r²SCAN with HSE06 band edges predicts that V_Si in ZnBeSi2P4 (space group I-4) (site 2b at 0 0 0.5) (remark: further charges may be stable) has an emission FWHM at 300 K for electron capture in charge state +1 of 0.40 eV.